First-principles data

a free-standing (110) film of 8 cation layers cut from cubic (fluorite, Fm-3m) CeO2, with 4 H2O taken up on each face per 42 Å² cell
functional: LDA on r2SCAN+rVV10 geometries
remark: not checked against measurements; sensitive to the arrangement of H
vacuum-level difference ΔE_vac between the two sides (absolute value): 0.00 eV

C (carbon) [Fd-3m, No. 227], substitutional Al impurity (Al_C), charge +1, spin 1, about C3v symmetry
functional: PBEsol on HSE06 geometries
remark: such values missed their lab check; probably depends on the cell's size; not corrected for spin contamination
electron spin dipole-dipole part of the fine-structure parameter D: 832 MHz
magnitude of the zero-field splitting parameter E (spin-spin contribution only): 0.00 MHz

Pt (platinum) [Fm-3m, No. 225], Pt-site Ca at the (111) ISF
functional: DFT (r2SCAN)
remark: this method missed its lab check
change in fault energy per 1% of sites, estimated for a dilute random solid solution: -16.1 mJ/m²

an extra Cu atom in hydrogenated amorphous silicon nitride (SiN:H) with 20% H, charge 0, mean over cells' lowest sites
functional: DFT (r2SCAN)
remark: this method missed its lab check; the glass is a bond-switching model; the guest binds to a flaw of the glass in some cells
dNN of Cu: 1.85 Å

a-InGaZnO4 (low density, 4.75 g/cc), In atom (bonded to 4 O; to 5 O without the defect; 2.51 Å from the defect) at an O vacancy holding one H (charge +1; as H on metal; the missing O was bonded to 2 In and 1 Zn; nearest metals In at 2.1 Å, Zn at 2.5 Å, In at 2.6 Å, Zn at 2.9 Å and Zn at 3.7 Å)
functional: LAK on r2SCAN geometries
remark: such values missed their lab check, which had only other elements; a learned potential made the glass
¹¹⁵In quadrupolar coupling constant C_Q: -326 MHz

amorphous mixed oxide of indium, gallium and zinc in the atomic proportions 4:2:3, O atom (bonded to 3 Ga at 1.84 to 1.94 Å), defect-free, quenched sample 4
functional: HSE06 on r2SCAN geometries
remark: such values missed their lab check; a learned potential made the glass
¹⁷O quadrupolar coupling constant C_Q: 4.61 MHz

gas-phase reaction HfEt4 + H2O → HfEt3(OH) + C2H6
functional: transition-state theory on ωB97M(2)//PBE0-D3(BJ)
remark: not checked against measurements; the reactants first form a complex; the barrier from the reactants' complex may be much higher
log10 of the effective first-order rate constant in s⁻¹ for 100 Pa of coreactant at 200 °C: 3.2
log10 of the effective first-order rate constant in s⁻¹ for 100 Pa of coreactant at 300 °C: 2.9
log10 of the effective first-order rate constant in s⁻¹ for 100 Pa of coreactant at 400 °C: 2.8

Sc-doped polar orthorhombic HfO2 (Pca2₁) with Sc on 6.25% of cation sites and charge-compensating vacancies on 1.56% of O sites, (001) film at -3% biaxial strain, one quasi-random Hf30Sc2O63 cell
functional: DFT (r2SCAN)
remark: not checked against measurements
average low-frequency dielectric constant at constant strain: 19.5
static relative permittivity εr along the film normal at constant strain: 21.4
direction-averaged optical permittivity: 4.70
ε11^S (static, a = long axis): 17.2
strain-clamped static dielectric constant εbb: 19.8
static relative permittivity εr along the polar c-axis at constant strain: 21.4

α-gallia [R-3c, No. 167], interstitial N atom (N_i)
functional: DD-RSH-CAM
remark: a lower state may be missing; a charge may not be stable; a further charge may be stable; this method missed its lab check
lowest stable defect charge state: -3 e

amorphous mixed oxide of indium, gallium and zinc in the atomic proportions 3:1:1, O atom (bonded to 2 In, 1 Ga and 1 Zn; 3.84 Å from the defect) at an O vacancy holding one H (charge +1; as H on metal; the missing O was bonded to 2 In and 1 Zn; nearest metals In at 1.9 Å, In at 2.2 Å, Zn at 3.0 Å, Ga at 3.2 Å and In at 3.7 Å)
functional: DFT (r2SCAN)
remark: such values missed their lab check; a learned potential made the glass; includes a lasting rearrangement of the glass
¹⁷O quadrupolar coupling constant C_Q: -3.75 MHz
electric field gradient asymmetry parameter: 0.57

amorphous mixed oxide of indium, gallium and zinc in the atomic proportions 1:3:2, Ga atom (neighbours O at 1.82, 1.84, 1.87 and 1.89 Å; nearest metal Zn at 2.96 Å; 6.97 Å from the defect) at an O vacancy (charge +1; the missing O was bonded to 2 Ga and 1 Zn; nearest metals Zn at 2.0 Å, Ga at 2.3 Å, Ga at 2.4 Å, Ga at 3.0 Å and In at 3.4 Å)
functional: LAK on r2SCAN geometries
remark: a learned potential made the glass; this form is never the stable one in HSE06
s contribution to the local spin moment in the PAW sphere: 0.002 electrons
p contribution to the atom's net spin in its projector augmented-wave (PAW) sphere: 0.001 electrons
l = 2 spin population in the atom's PAW augmentation sphere: 0.001 electrons

bare TiN(100) versus amorphous SiO2 with 4.1 OH per nm², initial uptake of tricarbonyl(trimethylenemethane)ruthenium after the inhibitor pivalic acid (100 Pa; a layer with a one-molecule gap in each cell wherever it stays), precursor at 10 Pa
functional: transition-state theory on optB88-vdW//r2SCAN+rVV10 (no better than guessing on published processes)
remark: r2SCAN+rVV10 missed its lab check on sticking probabilities; first steps on ideal surfaces, not a film's selectivity; one patch of a glass that a learned potential made; the limits are for a further step that takes 1 s or no time; the reference surface relaxed to a lower form; the slab has a lower form; this approach missed its lab check on selectivity; uptake on SiO2 may be too high; uptake on TiN(100) is rough
log₁₀ of uptake rate on TiN(100) over SiO2 (lower limit, 150 °C): -33.5
log₁₀ of uptake rate on TiN(100) over SiO2 (lower limit, 250 °C): -22.9
log10(r_TiN(100)/r_SiO2) upper bound (150 °C): -24.6
log10(r_TiN(100)/r_SiO2) upper bound (250 °C): -12.4

freestanding ZrO2 membrane with (001) faces and 6 cation layers, derived from the polar oIII polymorph (Pca2_1), polar axis c, with 2 HCl taken up on each face per 27 Å² cell, faces named by its polarization as cut
functional: LDA on r2SCAN+rVV10 geometries
remark: not checked against measurements; the film left that phase as it relaxed, and what it became depends on the search; sensitive to the arrangement of H
vacuum-level shift on going from the negatively to the positively polarised face: -0.01 eV

CH2C(O)CHC(CH)O* + O* → CH2C(O)CHC(C)O* + OH* on Mo(321)
functional: RPBE//rev-vdW-DF2
remark: not checked against measurements
reaction energy with each species adsorbed separately: 0.00 eV

a vacancy of Se beside a vacancy of Se in the same plane in free-standing monolayer 1T-PtSe2
functional: dielectric-dependent range-separated hybrid r2SCAN
remark: such values missed their lab check
double acceptor level (-1/-2) above Ev: 2.60 eV
double acceptor level (-1/-2) below Ec: -0.12 eV
position of the -1/-2 defect transition level relative to E_vac: -3.84 eV

amorphous In-Ga-Zn oxide (In:Ga:Zn = 5:1:6), O atom (bonded to 3 In; 2.97 Å from the defect) at interstitial H (charge -1; as a hydroxyl; nearest metals Zn at 2.3 Å, In at 2.6 Å, In at 2.8 Å, Zn at 2.9 Å and In at 2.9 Å)
functional: LAK on r2SCAN geometries
remark: such values missed their lab check; a learned potential made the glass; it may ionize in a larger cell; metals trap two of the electrons, and in HSE06 such forms are almost never as stable as charge +1
¹⁷O quadrupolar coupling constant C_Q: 2.96 MHz